Calculations on an isolated sheet of BiSbSe3 with DFT-PBEsol yield a ΔH_f of -0.30 eV/atom.
With DFT-PBEsol, we obtain for an isolated sheet of Sb2Te3 (uniaxially strained by +1.6% along a shortest lattice vector) an elastic strain energy of 1.238 meV per atom and a σ_2D (uniaxial, tensile positive) of 0.910 N/m.
With DFT-PBE, we obtain for KScSn2O6 [Pmm2] (+1.5% biaxial strain in the (010) plane, other dimensions held) an average nearest-neighbor distance of 2.110 Å, a minimum first-shell distance around Sn of 1.995 Å and a longest Sn bond length in the first coordination shell of 2.144 Å.
Calculations on MgInAlO4 [R3m, No. 160] (ε_[1-100] = +1%, uniaxial) with DFT (r2SCAN) (remark: doubtful) yield a directionally averaged hole effective mass (harmonic mean) of 2.777 m₀.